DFT results

At the DFT (r2SCAN) level, Ge₂O₆Sn (C2/c) shows a ΔEf of -1.76 eV atom⁻¹. According to HSE06+D3, B₄H₇N₃O₅ (P2₁) has a computed bandgap of 6.51 eV. According to full matrix elements in PBEsol, on HSE06's bands, BeCd₂HgTe₄ (P4̄m2) (carriers: holes) has a μp (full-matrix-element calculation) of 320 cm²/(V s). At the r2SCAN+U level, CuO (cupric oxide) (P2/m) shows a largest local moment of 0.64 μB, a magnetisation μ0M of 0.00 T and a min(E_non-FM) − EFM of -35 meV per magnetic atom. Experimentally, CuO (phase not stated) has an ordered moment of 0.68 μB (for Cu, very low temperature). According to DFT (r2SCAN), O₁₈Sn₅Ti₄ (P321) has an incompressibility of 211 GPa. At the hybrid DFT (HSE06) level, NbO₆TaZn (P2₁2₁2) shows a computed bandgap of 5.23 eV. According to DFT (r2SCAN), Br₄CsMo (P2₁/c) has a modulus of rigidity (G) of 5 GPa and a Young's modulus E of 14 GPa. At the DFT (r2SCAN) level, MgW6O12 (R3) shows a volumetric mass density of 8.98 g/cm^3 and an E_coh per atom of 6.55 eV atom⁻¹. At the perturbation theory (r2SCAN) level, HgSe₄W₂ (P3̄m1) (temperature: 600, bands: hse06, carriers: electrons, doping: 19) shows an optical dielectric constant (AMSET input) of 13.3. At the DD-r2SCANH with spin-orbit coupling level, GeLaO₆Sb (P312) shows an excess of the smallest direct bandgap over the fundamental bandgap at the DD-r2SCANH level of 0.16 eV. At the DFT (r2SCAN) level, O₆TiZr₂ (Pbcn) shows a cell volume per atom of 10.9 A^3/atom. According to Boltzmann equation in r2SCAN+rVV10, CdCs₂GeTe₄ (I4̄2m) has a relative coherence contribution to the lattice thermal conductivity at 300 K (BTE, r2SCAN) of 7.75 %, a ratio of κL in the most conductive direction to that in the least conductive at 300 K (Boltzmann transport, r²SCAN) of 2.02, a κ_lat along the lowest-conductivity axis (T = 300 K, BTE, r²SCAN) of 0.66 W m⁻¹ K⁻¹, an average frequency-normalised phonon linewidth at 300 K (Boltzmann transport, r2SCAN) of 2.71 % and an average lattice thermal conductivity at 300 K (r2SCAN+rVV10) of 0.89 W m⁻¹ K⁻¹.